r2SCAN gives gamma-trigermanium tetranitride(210) surface in Fd-3m, no. 227 a surface energy of 2.18 J/m².